Computed values

Ti-Pd-Ag compound Ti2PdAg in Fm-3m, #225 / DFT (r2SCAN) / lowest optical-branch frequency at the BZ center (negative for an imaginary mode): 74.29 cm^-1
α′-Ag3In in Pm-3m, #221, strained +1.12% in shear between [001] and [110] / hybrid DFT (HSE06) / lowest optical-branch frequency at the BZ center (negative for an imaginary mode): 90.71 cm^-1
BeMg3SeTe3 in P3m1 / DFT (r2SCAN) / lowest optical-branch frequency at the BZ center (negative for an imaginary mode): 33.51 cm^-1
Ru3RhAl4 in Cmmm / DFT-PBEsol / lowest optical-branch frequency at the BZ center (negative for an imaginary mode): 120.5 cm^-1 / electron-phonon coupling constant λ: 0.320 / mean free path of electrons at 300 K: 9.468 nm
cadmium zinc selenide CdZn3Se4 in R3m, #160 / DFT (r2SCAN) / lowest optical-branch frequency at the BZ center (negative for an imaginary mode): 33.63 cm^-1 / average lattice thermal conductivity at 300 K: 6.831 W/(m K) / lattice thermal conductivity perpendicular to the c axis at 300 K: 7.737 W/(m K) / lattice thermal conductivity (κxx + κyy + κzz)/3 at 300 K with one isotope per element: 7.076 W/(m K)
cesium rubidium tin oxide CsRbSn2O3 in R-3m, #166 / DFT (r2SCAN) / lowest optical-branch frequency at the BZ center (negative for an imaginary mode): 49.19 cm^-1
Ga4PAs2Sb in I-4, #82, uniaxial [110] strain of -3%, laterally clamped / DFT (r2SCAN) / lowest optical-branch frequency at the BZ center (negative for an imaginary mode): 76.33 cm^-1
trigonal BaSi2 in P-3m1, #164, +1.2% axial strain in the [0001] direction / DFT-PBEsol / lowest optical-branch frequency at the BZ center (negative for an imaginary mode): 141.1 cm^-1
HfLi3CuZn in R3m / PET-OMat-S (machine-learned potential) / lowest optical-branch frequency at the BZ center (negative for an imaginary mode): 98.53 cm^-1
Ti-W-Co-Cu compound TiWCoCu in Pmmm, #47 / DFT (r2SCAN) / lowest optical-branch frequency at the BZ center (negative for an imaginary mode): 136.0 cm^-1
Au2AsPO8 in C2, #5, +2.4% axial strain in the [010] direction / DFT (r2SCAN) / lowest optical-branch frequency at the BZ center (negative for an imaginary mode): 90.84 cm^-1 / average electronic part of the relative permittivity: 3.909 / isotropically averaged refractive index n(λ → ∞): 1.977
tantalum niobium vanadium carbide Ta2NbV3C3 in P3m1, #156 / DFT-PBEsol / lowest optical-branch frequency at the BZ center (negative for an imaginary mode): 55.90 cm^-1 / ab-plane electron-phonon resistivity at 300 K: 32.06 μΩ·cm / c-axis electron-phonon resistivity at 300 K: 29.13 μΩ·cm / electron-phonon coupling constant λ: 0.167 / mean free path of electrons at 300 K: 9.874 nm
Ge5C in P3m1, #156 / hybrid DFT (HSE06) / lowest optical-branch frequency at the BZ center (negative for an imaginary mode): 61.82 cm^-1
KScIn2Br6 in R3 / DFT-PBEsol / lowest optical-branch frequency at the BZ center (negative for an imaginary mode): 35.09 cm^-1 / average electronic part of the relative permittivity: 4.247 / isotropically averaged refractive index n(λ → ∞): 2.061
BiCuSeO in P4/nmm, #129, +1.5% biaxial strain parallel to (001) / DFT (r2SCAN) / lowest optical-branch frequency at the BZ center (negative for an imaginary mode): 24.80 cm^-1
tin mercury sulfide SnHgS2 in P3m1, #156, +1% axial strain in the [11-20] direction / DFT-PBEsol (remark: doubtful: it relaxed to a cell whose proportions differ from the given one's by over 8%) / lowest optical-branch frequency at the BZ center (negative for an imaginary mode): 18.99 cm^-1
ilmenite-type LiNbO3 / DFT (r2SCAN) / lowest optical-branch frequency at the BZ center (negative for an imaginary mode): 173.6 cm^-1 / average electronic part of the relative permittivity: 4.152 / isotropically averaged refractive index n(λ → ∞): 2.038 / optical birefringence (extraordinary minus ordinary): -0.387; vs experimental value: LiNbO3 (R3c): electronic permittivity 4.5 (single crystal, at 1060 nm, square of refractive index at 1.06 um), refractive index 2.286 (single crystal, n0), size of the birefringence 0.09 (single crystal, at 589 nm)
strontium gallium oxide SrGa2O4 in Pnma, #62 / MACE-MPA-0 (machine-learned potential) / lowest optical-branch frequency at the BZ center (negative for an imaginary mode): 73.56 cm^-1
Nb-Au-Al compound NbAuAl in P63/mmc, #194 / DFT-PBEsol / lowest optical-branch frequency at the BZ center (negative for an imaginary mode): 70.39 cm^-1
strontium lanthanum aluminum carbide SrLa2AlC in P4/mmm, #123 / MACE-MPA-0 (machine-learned potential) / lowest optical-branch frequency at the BZ center (negative for an imaginary mode): -73.97 cm^-1
GaAl2As2Sb in Imm2, +1.2% biaxial strain in the (010) plane / DFT (r2SCAN) / lowest optical-branch frequency at the BZ center (negative for an imaginary mode): 72.40 cm^-1 / average lattice thermal conductivity at 300 K: 32.96 W/(m K) / lattice thermal conductivity (κxx + κyy + κzz)/3 at 300 K with one isotope per element: 33.54 W/(m K)
barium strontium calcium selenide BaSr2CaSe4 in Cmmm, #65 / DFT-PBEsol / lowest optical-branch frequency at the BZ center (negative for an imaginary mode): 62.56 cm^-1 / average electronic part of the relative permittivity: 5.589 / isotropically averaged refractive index n(λ → ∞): 2.364
gallium niobium oxide GaNbO4 in P21212, #18 / DFT-PBEsol / lowest optical-branch frequency at the BZ center (negative for an imaginary mode): 93.35 cm^-1 / average electronic part of the relative permittivity: 6.147 / average lattice thermal conductivity at 300 K: 2.243 W/(m K) / lattice thermal conductivity (κxx + κyy + κzz)/3 at 300 K with one isotope per element: 2.244 W/(m K) / isotropically averaged refractive index n(λ → ∞): 2.479
Sc-Al-Ga compound Sc4AlGa3 in Cm, #8 / DFT-PBEsol / lowest optical-branch frequency at the BZ center (negative for an imaginary mode): 25.06 cm^-1
cadmium tin oxide Cd2Sn3O8 in C2/m, #12 / DFT-PBEsol / lowest optical-branch frequency at the BZ center (negative for an imaginary mode): 87.99 cm^-1
barium scandium zirconium oxide Ba2ScZrO6 in C2/m, #12, in the Ba2YZrO6 lattice / MACE-MPA-0 (machine-learned potential) / lowest optical-branch frequency at the BZ center (negative for an imaginary mode): 28.55 cm^-1
zinc cadmium oxide ZnCdO2 in P4/mmm, #123, uniaxial [001] strain of +3.6%, laterally clamped / DFT-PBEsol / lowest optical-branch frequency at the BZ center (negative for an imaginary mode): -168.6 cm^-1
Rb2GeSeTe in P21/m / DFT-PBEsol / lowest optical-branch frequency at the BZ center (negative for an imaginary mode): 28.88 cm^-1
B1 YN, +3% axial strain in the [001] direction / PET-OMAD-S (machine-learned potential) / lowest optical-branch frequency at the BZ center (negative for an imaginary mode): 100.7 cm^-1
L10 NiFe in P4/mmm, #123, -3% axial strain in the [100] direction / DFT (r2SCAN) / lowest optical-branch frequency at the BZ center (negative for an imaginary mode): 211.9 cm^-1
TaOCl2Br in C2/m, #12 / PET-OMAD-S+D3(BJ) (machine-learned potential) / lowest optical-branch frequency at the BZ center (negative for an imaginary mode): 36.28 cm^-1
hexagonal diamond Si in P63/mmc, #194, +0.75% biaxial strain parallel to (0001) / PET-OMat-S (machine-learned potential) / lowest optical-branch frequency at the BZ center (negative for an imaginary mode): 116.6 cm^-1 / average lattice thermal conductivity at 300 K: 106.5 W/(m K) / lattice thermal conductivity perpendicular to the c axis at 300 K: 109.0 W/(m K) / phonon thermal conductivity along the c-axis at 300 K: 101.5 W/(m K) / lattice thermal conductivity (κxx + κyy + κzz)/3 at 300 K with one isotope per element: 112.5 W/(m K); vs experimental value: unstrained Si (Fd-3m): thermal conductivity 150 W/(m K) (bulk); unstrained Si (diamond cubic, Fd-3m): thermal conductivity 150 W/(m K) (300 K); unstrained Si (diamond, Fd-3m): thermal conductivity 148 W/(m K)